Ru$_2$FeAl (R$\bar{3}$m), iridium substitutional on ruthenium (IrRu), site fraction 1/16 by r2SCAN => density of states within about 0.4 eV of the Fermi level 0.529 states/eV per atom, net spin moment of the cell 0.093 μB, largest spin moment on one atom 3.097 μB
Mn$_3$Sn$_2$S$_2$ (R$\bar{3}$m) by r2SCAN (remark: doubtful: the moment doesn't fit the electron count, so bands are partly filled on this k-mesh) => largest spin moment on one atom 2.408 μB
Li$_2$BaAs$_2$(100) surface (I4/mmm), 6.7 Å thick film by HSE03 => electron affinity 2.35 eV
ordered W$_{0.75}$Mo$_{0.25}$S$_{0.5}$SeTe$_{0.5}$ (P3m1), arsenic substitutional on selenium (AsSe) (site 3 of 4), site fraction 1/12 by LDA (remark: doubtful) => net spin moment of the cell 0.000 μB, largest spin moment on one atom 0.000 μB
Y$_4$Sc$_2$O$_9$ (P2$_1$/c) by PBEsol => calculated band gap 3.68 eV
Ni$_2$AgSn$_4$ (R$\bar{3}$m) by PBEsol => formation energy -0.20 eV/atom
Li$_2$HfBr$_6$ (P$\bar{3}$1m), freestanding sheet, 2-layer slab by rev-vdW-DF2 => ionization energy 7.36 eV
delta-Al$_3$Ni$_2$ by mBEEF => density of states within about 0.4 eV of the Fermi level 0.278 states/eV per atom
CoAl2TeO8 (Cmmm) by r2SCAN => lattice constant a 6.136 Å, lattice constant b 6.355 Å, lattice constant c 5.802 Å, density 5.409 g/cm³, mean distance to the nearest neighbour 1.876 Å, shortest distance between two atoms 1.837 Å
Ti$_3$Ru (Fm$\bar{3}$m) by PBEsol => density of states within about 0.4 eV of the Fermi level 1.618 states/eV per atom, largest spin moment on one atom 0.000 μB
WNi$_2$, thin (110)-oriented layer, roughly 11 Å in thickness, a {111} face of the cubic parent, outermost nickel substituted with cobalt by PBEsol (remark: doubtful) => largest spin moment on one atom 0.409 μB
Ca2PdCuP2 (P-6m2), Zr substituting for Ca, 1 in 18 by r2SCAN => lattice constant a 4.040 Å, lattice constant c 8.028 Å, mean distance from the doped site to its 12 nearest neighbours 2.977 Å, change in volume per atom -1.484 %
Zr3RhCo2Ga3 (P-62m), (10-10) surface, 6.0 Å film by HSE06 => density of states within about 0.2 eV of the Fermi level 0.812 states/eV per atom
Ti$_4$MnAu$_3$ (P4/mmm), zirconium substitutional on titanium (ZrTi) (13-fold site), Zr doping level: 25% by PBEsol => density of states within about 0.4 eV of the Fermi level 1.012 states/eV per atom, spin polarisation near the Fermi level 2.11 %, net spin moment of the cell 1.202 μB, largest spin moment on one atom 0.516 μB
FeCo$_3$N (R$\bar{3}$m) by PBEsol => volume 10.0 Å³/atom
Ag3ZnAl6 (P-3m1), neutral Al-on-Ag antisite (site 2 of 2), 40-atom cell by r2SCAN => density of states within about 0.4 eV of the Fermi level 0.309 states/eV per atom
Ba7Sb4O (C2/m) by r2SCAN => hole mass (harmonic mean over directions) 1.849 m_e
ZrRhCuSi$_2$ (I$\bar{4}$m2) by HSE06 => density of states within about 0.4 eV of the Fermi level 0.356 states/eV per atom
Ba$_2$FeBiO$_6$ (Fm$\bar{3}$m) by PBEsol (remark: not the ground state) => density of states within about 0.2 eV of the Fermi level 0.140 states/eV per atom, spin polarisation near the Fermi level -88.81 %, shear modulus (Hill average) 66.55 GPa, Young's modulus (Hill average) 171.7 GPa, elastic constant C11 255.3 GPa, elastic constant C12 76.77 GPa
ordered MoSe$_{0.5}$Te$_{1.5}$ (P2/m), freestanding sheet, 4-layer slab by rVV10 => hole mass (harmonic mean over directions) 1.719 m_e
La$_3$Zn$_2$Al(110) surface (P4/mmm), 10.4 Å thick film by optB88-vdW => work function 3.08 eV
BaPdRhCd (Pmn2$_1$) by v2-sregTM => density of states within about 0.4 eV of the Fermi level 0.642 states/eV per atom
RaCa$_2$As$_2$(11$\bar{2}$0) surface (P$\bar{3}$m1), 7.3 Å thick film by r2SCAN => electron affinity 2.66 eV
La$_3$Zn$_8$In$_3$ (C2/m), magnesium substitutional on indium (MgIn) (8-fold site), site fraction 1/6 by rev-vdW-DF2 (remark: doubtful: it includes the strain energy of another functional's geometry) => substitution energy 0.19 eV